According to r2SCAN+rVV10, LaMo6Se4S4 (space group P1) has a shear modulus of 42 GPa and a Young's modulus of 109 GPa.